Calculated properties

With PET-OMat-S (machine-learned potential), we obtain for HfTiO4 (space group I-4m2) a volume of 12.9 Å³ per atom.

Calculations on Ni2Si (space group Fm-3m) (on the lattice of Pd2Si) with WC yield a net magnetic moment of 0.00 μB per atom.

With SevenNet-l3i5 (machine-learned potential), we obtain for TaBiV2O10 (space group P4) a lowest optical phonon at the zone centre (negative if imaginary) of 37.16 cm⁻¹.

With PET-MAD-S 1.6 (machine-learned potential), we obtain for Ag2AlGaS4 (space group I-4) a lowest optical phonon at the zone centre (negative if imaginary) of 42.50 cm⁻¹.